- Bi2 Na1 Pu1 [No. 123]: HSE06 theoretical band gap 0.0 eV
- NdTcB2O8 [P21/c], no spin: r2SCAN+rVV10 energy of formation -2.5 eV/atom